InSn intermetallic (P4/mmm, #123), pressure: 4 GPa by MACE-MPA-0 (machine-learned potential) (remark: doubtful: it relaxed to a cell whose proportions differ from the given one's by over 8%) -> atomic volume 25.4 Å³/atom